Simulation summary

compound  theory  remark  mixing energy relative to Fe and Ni in the Fm3̄m structure [meV per atom]
awaruite (Ni₃Fe)  rSCAN  doubtful: it includes the strain energy of another functional's geometry  -224.2